Computed values

Crystal  Space group  Method  Result  observed
orthorhombic Ni3Sb  -  r2SCAN  formation energy from the elements -0.1 eV per atom  formation enthalpy = -75.3 kJ/mol (δ)
NaLa2WO6  #14  r²SCAN+U  5d-projected electron count per La site in the occupied bands 1.1; barycentre of the filled part of the La 5d band referenced to the valence band edge E_v -4.65 eV; 4f-projected electron count per La site in the occupied bands 0.2; barycentre of the filled part of the La 4f band referenced to the valence band edge E_v -3.63 eV; 5d-projected electron count per W site in the occupied bands 3.2; barycentre of the filled part of the W 5d band referenced to the valence band edge E_v -5.30 eV  -
YV2Ge2  #139  r2SCAN  elastic tensor component C11 125 GPa; elastic tensor component C12 95.6 GPa; elastic tensor component C13 65.0 GPa; elastic tensor component C33 246 GPa; elastic tensor component C44 90.6 GPa; elastic tensor component C66 88.7 GPa  -
YRu2  #227  r2SCAN  ħω_p 3.96 eV; Fermi-surface rms average of v_F 3.61 ×10⁵ m/s; ρ_0λ product 12.7 ×10⁻¹⁶ Ω m²; charge-current spin polarization P_j -26 %  -
KNaVSe3  #15  r²SCAN+rVV10  vanadium site moment 1.08 Bohr magnetons  -
C13H12ClN3O3S  #2  r²SCAN+rVV10  Cl NQCC (absolute value) 70.2 MHz; highest nuclear quadrupole resonance frequency of chlorine 35.1 MHz  -
SrLaRu2Si2  P4mm  r2SCAN  ε_2 at 0.5 eV excluding the intraband (Drude) term 22; ε_2 at 0.75 eV excluding the intraband (Drude) term 16; ε_2 at 1 eV excluding the intraband (Drude) term 21; ε_2 at 1.25 eV excluding the intraband (Drude) term 19; ε_2 at 1.5 eV excluding the intraband (Drude) term 19; ε_2 at 2 eV excluding the intraband (Drude) term 15  -
NaAlH2  #6  r2SCAN  V/N 16 Å3/atom  -
Ag2FeNpO6  #12  r²SCAN+U  V/N 12 Å3/atom  -
Zr5Ir6In  #71  r2SCAN  Re ε_r at 633 nm wavelength 1.9; imaginary part of the dielectric function at 633 nm 24  -
C2H10As2N2O4  #15  r²SCAN+rVV10  formation energy from the elements -0.6 eV per atom  -
Yb2CoRhO6  #12  HSE06  computed electronic band gap 2.5 eV  -
PtCd4  #229  r2SCAN  Re ε_r at 633 nm wavelength -18; imaginary part of the dielectric function at 633 nm 29  -
YPd9Ga2  #123  r2SCAN  K_0 160 GPa  -
Rb3Sm2TbTe6  #12  r²SCAN+rVV10  hole effective mass along the a axis 0.38 m_e; m_h* (∥ b) 0.38 m_e; effective hole mass along the ab-plane normal 2.4 m_e  -
PtCOCl2  #84  r²SCAN+rVV10  formation energy from the elements -0.7 eV per atom  -